## non-crystalline Al₂O₃ with 7.2 surface OH groups per square nanometer, reaction acetone → C3H5O* + H* (as an enolate), 1.11 nm² cell
HSE06-D3(BJ)//r²SCAN+rVV10 results
remark: r2SCAN+rVV10 missed its lab check on barriers; a lower path may exist; one patch of a glass that a learned potential made; other bonds change too; the slab has a lower form
transition-state energy relative to the separated reactants: 0.06 eV

## a stack of amorphous Al2O3 between Ru(0001) electrodes, interface 1
r2SCAN meta-GGA results
remark: one small model of the interface
electrode/dielectric interfacial bond density, Ru (electrode) to Al (oxide): 4.2 per nm²
avg. Ru-Al bond length, electrode-to-dielectric bonds: 2.70 angstrom
electrode/dielectric interfacial bond density, Ru (electrode) to O (oxide): 5.3 per nm²
avg. Ru-O bond length, electrode-to-dielectric bonds: 2.10 angstrom

## GeH(GeH₃)F-H + HO₂⁻ reaction (aqueous Ge–H oxidation, Ge cluster model), 3 further explicit waters, etchant at 1 mol/L, multistep oxidation
ωB97M-V/C-PCM//B3LYP-D4 results
remark: this method missed its lab check
complexation free energy at 25 °C (reactant complex minus separated reactants): 32.2 kJ/mol
Gibbs energy change at 25 °C on going from the separated reactants to transition state 1 (Ge-O formation accompanied by 2 H transfers): 25.1 kJ/mol
Gibbs free energy change for forming the intermediate adduct from the separated reactants at 25 °C: -20.1 kJ/mol
Gibbs free energy of the product complex relative to the separated reactants at 25 °C: -388.2 kJ/mol

## CN on Ru(10-11), 0.93 nm² cell
rev-vdW-DF2 results
remark: a forced packing, past saturation
work function of the adsorbate-covered surface at 11.9 per nm²: 8.25 eV
average QTAIM (Bader) charge per adsorbate at 11.9 nm⁻²: -0.48 e
work function of the adsorbate-covered surface at 15.1 per nm²: 9.09 eV
average QTAIM (Bader) charge per adsorbate at 15.1 nm⁻²: -0.41 e

## Si-rich a-SiN:H with 13 at.% H (Si₅₂N₅₆H₁₆ model), reaction Si-H + H2O → Si-OH + H2 of one molecule with one Si-H bond, at one 1.48 Å bond picked as typical, with the attacked Si bonded to 1 H and 3 N, and the leaving H to 1 Si
r²SCAN+rVV10 results
remark: not checked against measurements; the glass is a bond-switching model
insertion energy of the intact molecule from the gas phase to a site beside the bond in the empty glass: -0.58 eV

## amorphous In-Ga mixed oxide with a molar In-to-Ga ratio of 1:5, O atom (bonded to 1 In and 2 Ga at 1.81 to 2.21 Å), defect-free, quenched sample 2
r²SCAN with semicore states results
remark: such values missed their lab check; a learned potential made the glass
¹⁷O C_Q: 4.31 MHz

## Si–O bond cleavage in Si(OSiH₃)₃-OH (a cluster model of SiO₂) by H₂F₃⁻ in aqueous solution, 3 further explicit waters, etchant at 1 mol/L, associative path
r²SCAN-D4/SMD//B3LYP-D4 results
remark: this method missed its lab check
ΔG‡ at 25 °C (maximum rise in G from the reactants or any prior minimum): 47.7 kJ/mol
log10 of the per-bond transition state theory rate in s⁻¹ at 25 °C in 1 M etchant: 4.4

## cluster of 3 Au atoms on the bare ZrN(100) surface, lowest form found, unreacted with the surface
RPBE results
remark: the same calculation in r2SCAN+rVV10 missed its lab check
energy per atom to break the cluster up completely into isolated adatoms on the surface: -0.09 eV
formation energy per metal atom (reference: bulk metal): -0.09 eV
E_bind per atom, free-atom reference (positive = stable): 2.55 eV

## regular-density glassy SiO₂ (structure created by bond switching), reaction Si-O + HF → Si-F + H-O of one molecule with one Si-O bond, at one 1.64 Å bond picked for a low product, with the attacked Si bonded to 4 O, and the leaving O to 2 Si at an angle of 143° to the bond, with the molecule beside it, before it reacts
r²SCAN+rVV10 results
remark: the glass is a bond-switching model
QTAIM charge of the attacked Si center: 3.26 e
partial charge (Bader) on the leaving O: -1.63 e
Bader charge q of the F from the incoming molecule: -0.78 e
Bader charge q(H) of the transferred atom: 0.75 e

## He + Be system (two neutral atoms in free space), lowest electronic state found, relative to the separate atoms
scalar-relativistic MP2 results
remark: not checked against measurements
potential energy of interaction with the atoms 0.05 Å apart: 1801.7 eV
potential energy of interaction with the atoms 0.07 Å apart: 1173.6 eV
potential energy of interaction with the atoms 0.1 Å apart: 724.3 eV
potential energy of interaction with the atoms 0.125 Å apart: 528.0 eV
potential energy of interaction with the atoms 0.15 Å apart: 404.2 eV
potential energy of interaction with the atoms 0.2 Å apart: 260.9 eV

## the gas-phase dissociative ionization e⁻ + FeCpEt(CO) → FeEt(CO) + Cp⁺ + 2 e⁻
B2GP-PLYP-D3(BJ)//ωB97X-D3(BJ) results
remark: not checked against measurements; a ground state's spin is unsure; spin-contaminated
E_th (thermochemical, 0 K): 11.79 eV

## Ni + Zr system (two neutral atoms in free space), lowest electronic state found, spin-unrestricted
scalar-relativistic r²SCAN results
expectation value of the total spin-squared operator S² at r = 2 Å: 2.02

## aqueous-phase [Cu(C₃H₅NO₂S)(H₂O)]−, distorted T-shaped, singlet, ligand bound by 1 amine N and 1 thiol S; ligand, in any protonation state: L-cysteinate
ωB97M-V/SMD//B3LYP-D4 with no outer waters results
E_HOMO: -7.467 eV
energy of the lowest unoccupied molecular orbital (which may be diffuse): 0.647 eV
gas-to-solution transfer energy (continuum solvent model): -363.9 kJ/mol
dipole moment about the center of mass: 17.26 D

## a-Ga₂O₃:O_i, at a site where it rests at charge 0 as a peroxide ion, with O bonded to Ga at 1.89 Å, Ga at 2.02 Å, and O bonded to Ga at 1.88 Å, Ga at 2.05 Å
r2SCAN meta-GGA results
remark: a learned potential made the glass; not checked against measurements, and a related check on crystals missed; a single hole may be bound too weakly; one site in one model
(0/−1) level's depth below the conduction band minimum: 1.15 eV
(−1/−2) level's depth below the conduction band minimum: 1.82 eV
acceptor ionization energy (0/−1): 1.15 eV
(−1/−2) level relative to the valence band maximum: 0.48 eV

## L12 Pt3In (Pm-3m), r2SCAN structure
r²SCAN + Boltzmann transport with a constant mean free path results
remark: this method missed its lab check
Hall carrier concentration n_H at 295 K (from the magnitude of the mean R_H): 2.52 ×10²² cm⁻³
ratio of Hall mobility to mean free path (in nm) at 295 K: 2.54 cm² V⁻¹ s⁻¹

## CdPd₅P (P4/mmm, tetragonal), r2SCAN structure
DFT (PBEsol) results
ballistic conductance per unit area across the (001) plane: 0.539 ×10¹⁵ S/m²
ballistic conductance per unit area across the (100) plane: 0.425 ×10¹⁵ S/m²
ballistic conductance per unit area across the (110) plane: 0.462 ×10¹⁵ S/m²
ballistic conductance per unit area across the (101) plane: 0.479 ×10¹⁵ S/m²
ballistic conductance per unit area across the (111) plane: 0.478 ×10¹⁵ S/m²

## the reaction BH2N(CH3)2* → BHN(CH3)2* + H* on Mo(111)
harmonic transition-state theory on rev-vdW-DF2 results
remark: this method missed its lab check on barriers
log10(k_f/s⁻¹) at 200 °C: 12.0
log10(k_f/s⁻¹) at 300 °C: 12.3
log10(k_f/s⁻¹) at 400 °C: 12.5
log₁₀(k_−1/s⁻¹), reverse step, per site with θ = 1 for each reacting adsorbate, T = 300 °C: 9.0
log10 of the reaction probability per incident gas molecule at 300 °C: 0.0

## otherwise H-covered Si(111), reaction Si2H6(g) → Si2H5* + H* (dissociative adsorption) at two neighbouring top atoms (bare Si and bare Si), 1.15 nm² cell
r²SCAN+rVV10 results
remark: this method missed its lab check on barriers; the saddle may be that of another motion
activation energy from the adsorbed state: 0.07 eV
transition-state energy relative to the separated reactants: -0.21 eV
activation energy of the reverse reaction: 2.40 eV
E_a,overall (largest energy increase from any state to a later one): 0.07 eV

## CdTe (F-43m, cubic), Ca substituting for Cd at an intrinsic stacking fault (ISF) on (111), charge 0
r2SCAN meta-GGA results
remark: not checked against measurements
segregation energy at the site closest to the fault plane (negative = bound): -0.041 eV
Δγ per 1% of sites (dilute random solution estimate): -0.6 mJ/m²

## one Al atom on free-standing monolayer 1H-WSe2 with a vacancy of one W and three of its Se neighbours (cut from the upper face)
RPBE on r²SCAN+rVV10 geometries results
remark: the same calculation in r2SCAN+rVV10 missed its lab check
E_bind at the most favourable binding site, free-atom reference, positive when bound: 3.69 eV
transition-state energy for penetration relative to the free atom: -2.04 eV
energy at the most stable site relative to an adatom on the pristine sheet: -3.31 eV
E_TS for penetration vs. adatom on the pristine sheet: -1.66 eV

## dissociation of adsorbed W(CH₃) into adsorbed W and adsorbed CH₃ on the Si-terminated (112) surface of tetragonal WSi₂
harmonic transition-state theory on optB88-vdW//rev-vdW-DF2 results
remark: the same calculation in rev-vdW-DF2 missed its lab check on barriers; the saddle has no imaginary mode on a rigid slab; an earlier saddle may be higher
log10(k_f/s⁻¹) at 200 °C: 7.6
log10(k_f/s⁻¹) at 300 °C: 8.3
log10(k_f/s⁻¹) at 400 °C: 8.8
log₁₀(k_−1/s⁻¹), reverse step, per site with θ = 1 for each reacting adsorbate, T = 300 °C: 9.6

## 2H-WSe2 (P63/mmc), C on Se's site
r²SCAN+rVV10 results
QTAIM charge of the C atom with the defect in the 0 charge state: -1.11 e
QTAIM charge of the C atom with the defect in the -1 charge state: -1.16 e

## removal of one hydrogen atom from an isolated NiHBr molecule to leave NiBr
CCSD(T)//ωB97X-D3(BJ) results
remark: not checked against measurements
bond dissociation energy D_0: 2.31 eV

## Hf₀.₅Zr₀.₅O₂ in the polar orthorhombic Pca2_1 structure with Al replacing 12.5% and Ge replacing 6.25% of the cations, charge-balanced by vacancies on 3.12% of the O sites, stress-free, one quasi-random Hf13Zr13Al4Ge2O62 cell, uniform polarization reversal with the polar and spacer layers swapping roles
DFT (PBEsol) results
remark: the same calculation in r2SCAN+rVV10 missed its lab check; the polar phase is strongly distorted; another path to the same state is lower; real films switch at far lower fields
homogeneous-switching coercive field from the path's steepest slope, forward: 9.1 MV/cm
intrinsic coercive field from the maximum slope of the switching path, backward: 11.3 MV/cm